Simulation summary

Crystal	Symmetry	lab value	Functional	Remark	Result
Tl3HgNp3S8	#2	-	r2SCAN+rVV10	-	hole mass 7° off [11−1] 1.0 m₀; hole mass 11° off [1−11] 5.2 m₀; hole mass 11° off [1−1−1] 14 m₀
Cs4FeO3	#2	-	r2SCAN+U+rVV10	-	computed lowest direct bandgap 2.03 eV
Zr2PtGe2	#127	-	r²SCAN	-	electron occupation of the 4d subshell per zirconium atom 3.1; centroid of the occupied Zr 4d PDOS (EF = 0) -2.70 eV; electron occupation of the 5d subshell per platinum atom 8.9; centroid of the occupied Pt 5d PDOS (EF = 0) -4.16 eV; electron occupation of the 4s subshell per germanium atom 1.3; centroid of the occupied Ge 4s PDOS (EF = 0) -10.04 eV
Hg2TcCl8	#12	-	r2SCAN+rVV10 shifted to the HSE06 gap	-	long-wavelength limit of the optical refractive index n∞ 2.08; ε_inf 4.33; index of refraction n for 589 nm light 2.21; long-wavelength Δn 0.104; 589 nm birefringence 0.143; direct absorption edge (α = 1 μm⁻¹) 2.63 eV
Tl3PrNd2Se6	#12	-	HSE	4f levels left out	computed band gap Eg 1.65 eV
RaHBr	#129	-	r2SCAN+rVV10 shifted to the HSE06 gap	-	long-wavelength limit of the optical refractive index n∞ 1.90; ε_inf 3.62; index of refraction n for 589 nm light 1.94; long-wavelength Δn 0.009; 589 nm birefringence 0.008; Abbe number Vd 30
V2O3F	C2	-	r2SCAN+U	-	magnetization M 0.50 Bohr magnetons per atom
Mg3Pd12Zn	#123	-	r²SCAN	-	ρ × λ (worst axis) 9.75 ×10⁻¹⁶ Ω m²
MnIO2	R-3m	-	r2SCAN+U	-	modulus of the iodine nuclear quadrupole coupling e²Qq/h 2067 MHz; highest ν_NQR(I) 620 MHz; principal component of the electric field gradient at the oxygen site 5.81 ×10²¹ V/m²; oxygen electric field gradient (EFG) asymmetry parameter 0.00; modulus of the oxygen nuclear quadrupole coupling e²Qq/h 3.60 MHz; highest ν_NQR(O) 1.08 MHz
Y6GaP2S3	#12	-	r²SCAN	-	interband imaginary permittivity ε″ at 3 eV 6.8; interband imaginary permittivity ε″ at 5 eV 6.9
KTe2F9	#2	-	r2SCAN+rVV10	-	principal component of the electric field gradient at the potassium site 1.14 ×10²¹ V/m²; potassium electric field gradient (EFG) asymmetry parameter 0.98; modulus of the potassium nuclear quadrupole coupling e²Qq/h 1.66 MHz; highest ν_NQR(K) 0.952 MHz
HfV2MoO6	#146	-	HSE	-	computed band gap Eg 1.95 eV
CaMnRhSi2	#119	-	r²SCAN	-	volume-specific absorption cross-section σ_abs/V of a small sphere in H₂O (400–700 nm) 17 μm²/μm³; volume-specific absorption cross-section σ_abs/V of a small sphere in H₂O (700–1350 nm) 6.4 μm²/μm³
C14H14N8S4	P21/c	-	r2SCAN+rVV10	-	b-axis hole mass mh,b 25 m₀; hole mass 31° off [101] 41 m₀
SiO2	Pmma	SiO2 (amorphous): electron mass = 0.5 m_e (film, tunnelling effective mass, thermally grown thin oxide, Fowler-Nordheim tunnelling)	r²SCAN	-	electron effective mass 0.62 m₀
K2YPuS4	#10	-	r2SCAN+rVV10 shifted to the HSE06 gap	-	refractive index n for 589 nm light polarised almost normal to the a–b plane 2.13; principal refractive index at 589 nm (4° from a) 2.39; refractive index at 589 nm for light polarized along b 2.44
Sr2BiInTe5	#36	-	r2SCAN+rVV10	-	mean Sr Bader volume 21.1 Å³; mean Bi Bader volume 26.4 Å³; mean In Bader volume 22.9 Å³; mean Te Bader volume 43.7 Å³
BaSr3Pd	#221	-	r²SCAN	-	interband imaginary permittivity ε″ at 0.5 eV 43; interband imaginary permittivity ε″ at 0.75 eV 34; interband imaginary permittivity ε″ at 1 eV 22; interband imaginary permittivity ε″ at 1.25 eV 14; interband imaginary permittivity ε″ at 1.5 eV 13; interband imaginary permittivity ε″ at 2 eV 10
NbWFe4	#216	-	r²SCAN	-	partial DOS of Nb 4d states at EF per eV and Nb atom 0.68; partial DOS of W 5d states at EF per eV and W atom 0.61; partial DOS of Fe 3d states at EF per eV and Fe atom 0.49
Y2IrCuGa4	#38	-	r²SCAN	-	interband imaginary permittivity ε″ at 3 eV 15; interband imaginary permittivity ε″ at 5 eV 10
Ba4BiSbO	#107	-	r2SCAN+rVV10	-	shear modulus 20.5 GPa; Young's modulus 51.5 GPa; Poisson's coefficient ν 0.26; volumetric mass density 5.80 g/cm³; modulus of hydrostatic compression 35.0 GPa; universal anisotropic index 0.15
CsGaHP3O10	#13	-	r²SCAN	-	bulk modulus 48 GPa
ZnPd2AuO6	#65	-	HSE	-	computed band gap Eg 0.00 eV
Sr3Ag2Au	#65	-	r²SCAN	-	Drude plasma frequency 5.28 eV; rms Fermi velocity ⟨v_F²⟩^(1/2) 6.37 ×10⁵ m/s; ρ·λ 12.0 ×10⁻¹⁶ Ω m²; min. plasma freq. 5.12 eV; Drude plasma energy (maximum over directions) 5.53 eV; resistivity scaling figure of merit ρλ for the best axis 11.3 ×10⁻¹⁶ Ω m²